Computed values

ordered Cd0.8Zn0.2O(11-20) surface [R3m], terminated by Cd4ZnO5 over Cd4ZnO5
functional: r2SCAN meta-GGA
surface energy: 0.79 J/m2

YInO3 [P63cm], Mg on Y's site, site 2a at 0 0 0, in the growth that favours it most
functional: r²SCAN with HSE06 band edges
formation energy with Fermi level in mid gap: 2.09 eV

GaCuSeS(101) surface [I212121], terminated by Se over Ga, from the bulk band edges
functional: HSE06 hybrid DFT
ionization energy: 5.74 eV

ZnBe3Se4 [P-43m], interstitial Se, in the growth that favours it most
functional: r²SCAN with HSE06 band edges
remark: further charges may be stable
formation energy with Fermi level in mid gap: 3.21 eV

Ga2TeS2 [Cc], Mg-for-Ga substitution, 4a (0.15, 0.41, 0.48)
functional: r²SCAN+rVV10 with HSE06 band edges
remark: further charges may be stable
zero phonon line (electron capture at charge 0): 2.01 eV
relaxation energy (electron capture at charge 0): 0.35 eV
mean phonon energy (electron capture at charge 0): 30 meV
lower bound on the Huang Rhys factor (electron capture at charge 0): 11.7
classical barrier to nonradiative capture (electron capture at charge 0): 1.97 eV
emission peak if radiative (electron capture at charge 0): 1.66 eV

melilite-type Be2LiNa2F7(110) surface, terminated by half a plane of Li over 2 F
functional: r2SCAN meta-GGA
outer atoms move out from slab middle (Li): -0.50 Å

MnHoSi(001) surface [Pnma], terminated by Ho over Si
functional: r2SCAN meta-GGA
remark: 4f moments left out
moment within spheres of topmost atoms (Mn): 3.97 μB

zinc-blende BN, complex of a C-for-B substitution and a B vacancy defect
functional: PBE0
transition level above valence band (+1/0): 1.51 eV
transition level above valence band (0/-1): 2.66 eV
transition level above valence band (-1/-2): 3.37 eV

ZnMg2Te3 [Cc], Al-for-Zn substitution, under the most favorable growth conditions for the defect
functional: r²SCAN+rVV10 with HSE06 band edges
formation energy with Fermi level in mid gap: 0.13 eV

PrAs [Fm-3m], dilute-limit Si incorporation
functional: r²SCAN+rVV10
remark: it replaces As; with a chemical potential of -3.55 eV for the replaced atom
heat of solution from its element: -0.85 eV

θ-Al2O3 [C2/m], Mg on Al's site next to a vacancy of Al
functional: HSE06 hybrid DFT
remark: the host may rearrange around Mg_Al–v_Al(+1); Mg_Al–v_Al can rearrange into a lower defect
net spin moment (charge +1): 1 μB

W2InAgO8 [P2/c], Mg-for-In substitution
functional: r²SCAN with HSE06 band edges
remark: further charges may be stable
zero phonon line (electron capture at charge 0): 2.85 eV
relaxation energy (electron capture at charge 0): 0.59 eV
mean phonon energy (electron capture at charge 0): 64 meV
lower bound on the Huang Rhys factor (electron capture at charge 0): 9.2
classical barrier to nonradiative capture (electron capture at charge 0): 2.17 eV
emission peak if radiative (electron capture at charge 0): 2.26 eV

AlTi3(0001) surface [P63/mmc], terminated by AlTi3 over AlTi3
functional: r2SCAN meta-GGA
work function: 4.31 eV

C10H14N8O4S2 [P21/c], F on O's site, site 4e at 0.41 0.54 0.65
functional: r²SCAN+rVV10 with HSE06 band edges
zero phonon line (hole capture at charge -1): 2.55 eV
relaxation energy (hole capture at charge -1): 0.77 eV
emission peak if radiative (hole capture at charge -1): 1.78 eV
emission width at 300 K (hole capture at charge -1): 0.63 eV

ordered Hf0.5Zr0.5O2 [Pc], complex of a Ti-for-Hf substitution and H at an interstitial site, long-range-ordered alloy
functional: HSE06 hybrid DFT
binding energy (positive if they attract) (Fermi level at mid-gap): 0.15 eV
binding energy (positive if they attract) (Fermi level at the conduction band's bottom): -0.02 eV
binding energy (positive if they attract) (between neutral defects): 2.06 eV

alpha-quartz SiO2 [P3221], Mg on Si's site next to interstitial H
functional: HSE06 hybrid DFT
remark: the host may rearrange around Mg_Si–H_i(+2); the host may rearrange around Mg_Si(+1); a lower state of Mg_Si(+1) may be missing
binding energy (positive if they attract) (Fermi level at the valence band's top): 1.07 eV

Rh5La2B4(010) surface [Fmmm], terminated by half a plane of La2Rh over 2 B
functional: r2SCAN meta-GGA
outer atoms move out from slab middle (La): -0.29 Å
outer atoms move out from slab middle (Rh): -0.16 Å

LaNiSb [F-43m], (100) surface, ending in half a plane of Ni over LaSb, from the bulk band edges
functional: r2SCAN meta-GGA
electron affinity: 3.07 eV

Ta2CrS6 [C2/m]
functional: r²SCAN+rVV10
layer net moment: 2.5 μB per formula unit
layer thickness between outermost nuclei: 2.92 Å
layer strain when freed: 0.0 %
layer spacing in the crystal: 6.01 Å
shortest contact between layers: 3.63 Å

HoFe4Al8 [I4/mmm], (101) surface, ending in Al over HoFe2Al2
functional: r2SCAN meta-GGA
work function: 4.11 eV

ordered Sc0.125Al0.875N [Cm], C-for-N substitution, 4b site (0.03, 0.26, 0.18)
functional: HSE06 hybrid DFT
emission width at 300 K (electron capture at charge 0): 0.60 eV

RuBiO4(301) surface [C2/c], terminated by RuBiO4 over RuBiO4
functional: r2SCAN meta-GGA
moment within spheres of topmost atoms (Ru): 0.28 μB

Zr8Si(100) surface [I4/mmm], terminated by Zr over 2 Zr
functional: r2SCAN meta-GGA
work function: 3.48 eV

BeCd4S5 [I-4], In-for-Cd substitution
functional: r²SCAN with HSE06 band edges
remark: further charges may be stable
unpaired electrons (charge +1): 0.00
unpaired electrons (charge 0): 1

Co2Sn3Te3 [R-3], (11-20) surface, ending in 2 Sn over 2 Te, from the bulk band edges
functional: r2SCAN meta-GGA
electron affinity: 4.09 eV

MgCu2SiTe3S [Cm], P-for-Si substitution
functional: r²SCAN+rVV10 with HSE06 band edges
transition level above valence band (+1/0): 0.79 eV
transition level below conduction band (+1/0): 0.93 eV
transition level above valence band (0/-1): 1.08 eV
transition level below conduction band (0/-1): 0.63 eV

Ta2ZnO6 [P42/mnm], N-for-O substitution, 4f position, fractional coordinates 0.31, 0.31, 0
functional: r²SCAN with HSE06 band edges
zero phonon line (electron capture at charge 0): 3.02 eV
relaxation energy (electron capture at charge 0): 1.36 eV
mean phonon energy (electron capture at charge 0): 59 meV
lower bound on the Huang Rhys factor (electron capture at charge 0): 23.0
classical barrier to nonradiative capture (electron capture at charge 0): 0.51 eV
emission peak if radiative (electron capture at charge 0): 1.66 eV

Al2SrGeO6 [C2/c], F-for-O substitution, Wyckoff position 8f (0.18, 0.02, 0.08)
functional: r²SCAN with HSE06 band edges
remark: further charges may be stable
unpaired electrons (charge +1): 0.00
unpaired electrons (charge 0): 1

BiSiSe3(10-17) surface [R-3], terminated by Se over Se (out of SiSe), Si (out of SiSe), BiSe and Se, from the bulk band edges
functional: HSE06 hybrid DFT
electron affinity: 4.19 eV

CoLi2GeS4(011) surface [Pc], terminated by half a plane of Li over LiS, from the bulk band edges
functional: HSE06 hybrid DFT
electron affinity: 3.48 eV

TiMg4N4(001) surface [P-1], terminated by half a plane of Mg over N, from the bulk band edges
functional: r2SCAN meta-GGA
ionization energy: 4.25 eV

CsOH·2H2O [Pca21], Cs self-interstitial, under the most favorable growth conditions for the defect
functional: r²SCAN with HSE06 band edges
formation energy with Fermi level in mid gap: 1.48 eV